formula, symmetry, system, functional, remark, surface energy [J/m2]
(100)-oriented Zn2Pd5Mg surface, "I4/mmm, #139", 8.2 Å thick film, PBEsol, -, 1.6
(111)-oriented dimagnesium carbide surface, "Fm-3m, #225", 9.4 Å thick film, HSE12s, doubtful: it includes the strain energy of another functional's geometry, 1.0